According to mBJ, orthorhombic cesium cadmium zinc arsenide (CsCdZn3As3) in Pmm2 has a median optical transition energy of 3.931 eV.
According to HSE06+BSE, 2H delafossite AlAgO2 ((11-20) in-plane biaxial strain of +2.4%, no out-of-plane cell relaxation) has a median optical transition energy of 5.000 eV.
At the TASK level, tetragonal VNO5 in P4/nmm shows a median optical transition energy of 6.322 eV.
According to SCAN, hexagonal strontium oxide (SrO) in P6_3/mmc ((11-20) plane strained biaxially by -2%) has a median optical transition energy of 9.162 eV.
At the r²SCAN level, tetragonal SnRb2H5F in I4mm (+0.75% axial strain in the [100] direction) shows a median optical transition energy of 8.060 eV, a strain energy per atom of 0.026 meV atom⁻¹ and an axial stress under uniaxial loading (tensile positive) of 0.156 GPa.
At the r²SCAN level, hexagonal Hf2N2Se in P6_3/mmc shows a median optical transition energy of 6.044 eV.
According to MN15-L, Hf2TiS5Se in P3m1 (on the lattice of Hf2SnS5Se) has a median optical transition energy of 4.009 eV.
According to TASK, cubic ZnO2 (+3% axial strain in the [110] direction) has a median optical transition energy of 11.27 eV.
According to GGA-PBEsol, rhombohedral CaSbO3 in R-3 (under +3% shear between [11-20] and [0001]) has a median optical transition energy of 5.677 eV, a strain energy per atom of 2.130 meV atom⁻¹ and a shearing stress of 1.659 GPa.
At the GGA-PBEsol level, tetragonal SnSrO3 in I4/mcm (-2.4% axial strain in the [110] direction) shows a median optical transition energy of 8.430 eV, a strain energy per atom of 5.602 meV atom⁻¹ and an axial stress under uniaxial loading (tensile positive) of -5.514 GPa.
At the GGA-PBEsol level, Sr2ScBiSn2O9 in Cmmm shows a median optical transition energy of 6.311 eV.
According to HSE06+BSE, tetragonal GeO in P4/nmm has a median optical transition energy of 4.959 eV.
At the r²SCAN level, Ga6As3P2Sb in Cm (+3% uniaxial strain along [001], other dimensions held) shows a median optical transition energy of 3.302 eV, a strain energy per atom of 8.768 meV atom⁻¹ and an axial stress under uniaxial loading (tensile positive) of 4.102 GPa.
At the r2SCAN+D3(BJ) level, Bi4Ge3O12 in I4/mmm shows a median optical transition energy of 7.047 eV.
According to TASK, MgPb3Se2Te2 in Cmm2 has a median optical transition energy of 3.756 eV.
At the r²SCAN level, monoclinic ordered GeTe0.5S1.5 in C2 (-0.5% axial strain in the [010] direction) shows a median optical transition energy of 5.207 eV, a strain energy per atom of 0.092 meV atom⁻¹ and an axial stress under uniaxial loading (tensile positive) of -0.126 GPa.
At the TPSS level, trigonal barium silver aluminum fluoride (BaAgAlF6) in P312 shows a median optical transition energy of 13.83 eV.
According to r²SCAN, tetragonal strontium tin oxide (Sr2SnO4) in P4_2/ncm has a median optical transition energy of 9.412 eV.
At the LAK level, Rb2Au6SnPb in R3m (remark: doubtful: so small a gap may close between the k-points) shows a median optical transition energy of 1.158 eV.
At the GGA-PBEsol level, MgGaSiN3 in Cc shows a median optical transition energy of 8.246 eV.
According to HSE06+BSE, trigonal Al5InP2As4 in P3m1 ((0001) plane strained biaxially by -1.5%) has a median optical transition energy of 4.515 eV.
According to sX-LDA, trigonal cesium indium bismuth hydride (CsInBiH) in P3m1 has a median optical transition energy of 2.277 eV.
According to r²SCAN, Al5P2As3 in I-4m2 (at 2 GPa) has a median optical transition energy of 5.139 eV.
According to r²SCAN, cubic francium potassium scandium chloride (Fr2KScCl6) in Fm-3m has a median optical transition energy of 10.57 eV.
According to HSE, PbSnMgTe3 in C2/m (C2 order with 57% unlike pairs) (remark: doubtful: a label or description may not fit the structure that was computed) has a median optical transition energy of 2.858 eV and a configurational energy (Imm2 ordering taken as zero) of -5.575 meV atom⁻¹.
At the r2SCAN+rVV10 level, trigonal CdSc2GeO5 in P3m1 (in the unit cell of Sc2ZnGeO5) shows a median optical transition energy of 6.486 eV.
According to r²SCAN, orthorhombic TlPS3 in Immm has a median optical transition energy of 5.852 eV.
According to TPSS, monoclinic magnesium lead oxide (Mg2PbO4) in C2/m has a median optical transition energy of 6.188 eV.
According to rev-vdW-DF2, trigonal Sn2HfS4Se2 in P-3m1 has a median optical transition energy of 4.128 eV and a directionally averaged hole effective mass (harmonic mean) of 0.434 m0.
At the r²SCAN level, chalcopyrite AlCuS2 ((110) in-plane biaxial strain of +2%, no out-of-plane cell relaxation) shows a median optical transition energy of 6.721 eV, a strain energy per atom of 8.706 meV atom⁻¹ and an average in-plane stress (tensile positive) of 3.821 GPa.
According to r2SCAN+D3(BJ), monoclinic As4Se2S3 in C2/c (-2.4% axial strain in the [100] direction) has a median optical transition energy of 3.975 eV, a strain energy per atom of 3.096 meV atom⁻¹ and an axial stress under uniaxial loading (tensile positive) of -1.611 GPa.
At the SOGGA level, tetragonal magnesium tin sulfide (MgSnS2) in P4/nmm (in the unit cell of MgSnSe2) shows a median optical transition energy of 2.837 eV.